DFT results

With DFT-LDA, we obtain for Cs₂SnCl₅Br [I4mm] (remark: doubtful) a directional harmonic mean hole mass ⟨1/mh*⟩⁻¹ of 1.396 mₑ.
Calculations on ordered Mg₀.₇₅Hg₀.₂₅O [P4̄3m] with r2SCAN meta-GGA yield a directional harmonic mean hole mass ⟨1/mh*⟩⁻¹ of 1.240 mₑ.
Calculations on In₅NP₄ [I4̄] with r2SCAN meta-GGA yield a directional harmonic mean hole mass ⟨1/mh*⟩⁻¹ of 0.134 mₑ.
Calculations on CdAu₂F₈ [C2/m] with r2SCAN+rVV10+SOC (remark: doubtful) yield a directional harmonic mean hole mass ⟨1/mh*⟩⁻¹ of 3.776 mₑ.
With DFT (PBEsol), we obtain for ordered Ga₀.₂Al₀.₈P [R3m] a directional harmonic mean hole mass ⟨1/mh*⟩⁻¹ of 0.316 mₑ, a Hill shear modulus of 46.97 GPa, an aggregate Young's modulus Y (VRH) of 119.3 GPa, an elastic tensor component C11 of 158.2 GPa and an elastic tensor component C12 of 55.48 GPa.
Calculations on Al₃NP₂ [P3m1] with r2SCAN meta-GGA yield a directional harmonic mean hole mass ⟨1/mh*⟩⁻¹ of 0.397 mₑ.
With LAK, we obtain for Zn₃HfTi₂N₆ [C2/m] (remark: doubtful) a directional harmonic mean hole mass ⟨1/mh*⟩⁻¹ of 0.385 mₑ.
Calculations on CaSiP2 [I-42d] with r2SCAN meta-GGA yield a directional harmonic mean hole mass ⟨1/mh*⟩⁻¹ of 0.420 mₑ and an ω_max(Γ) of the simulation cell of 506.4 1/cm.
Calculations on CaC₂N₂SeS [P1̄] with r2SCAN meta-GGA (remark: doubtful: it relaxed to a cell whose proportions differ from the given one's by over 8%) yield a directional harmonic mean hole mass ⟨1/mh*⟩⁻¹ of 1.710 mₑ, an ω_max(Γ) of the simulation cell of 2080 1/cm and an enthalpy of mixing ΔH_mix from the C2/c end members CaC₂N₂S₂ and CaC₂N₂Se₂ of 2.388 meV/atom.
Calculations on CsAsTe2 [R3m] with r2SCAN meta-GGA (remark: doubtful: two programs disagree under PBEsol) yield a directional harmonic mean hole mass ⟨1/mh*⟩⁻¹ of 1.046 mₑ.
Calculations on LaH₂I [R3̄m] with rVV10 yield a directional harmonic mean hole mass ⟨1/mh*⟩⁻¹ of 2.562 mₑ, a Hill shear modulus of 20.44 GPa, an aggregate Young's modulus Y (VRH) of 51.29 GPa, an elastic tensor component C11 of 97.25 GPa and an elastic tensor component C12 of 27.05 GPa.
With r2SCAN meta-GGA, we obtain for Fr₂Li₃I₂Br₃ [C2/m] a directional harmonic mean hole mass ⟨1/mh*⟩⁻¹ of 1.223 mₑ and an ω_max(Γ) of the simulation cell of 336.7 1/cm.
Calculations on K2PtF4 [P4/mmm] with DFT (PBEsol) (remark: doubtful) yield a directional harmonic mean hole mass ⟨1/mh*⟩⁻¹ of 0.901 mₑ.
Calculations on BaPb2SrO4 [Cmmm] with LDA (VWN) (remark: doubtful) yield a directional harmonic mean hole mass ⟨1/mh*⟩⁻¹ of 0.141 mₑ.
Calculations on KLiMgSe₂ [I4̄m2] with r2SCAN meta-GGA yield a directional harmonic mean hole mass ⟨1/mh*⟩⁻¹ of 0.968 mₑ.
With DFT (PBEsol), we obtain for MgGa₂PbN₄ [I4̄2m] a directional harmonic mean hole mass ⟨1/mh*⟩⁻¹ of 0.218 mₑ, a Hill shear modulus of 69.66 GPa, an aggregate Young's modulus Y (VRH) of 179.9 GPa, an elastic tensor component C11 of 189.4 GPa and an elastic tensor component C12 of 119.8 GPa.